First-principles data

Compound & Symmetry & Method & Theoretical band gap E$_g$ [eV] \\
\hline
Ti$_{21}$W$_2$O$_{48}$ & Pmm2 & r2SCAN+U & 1.1 \\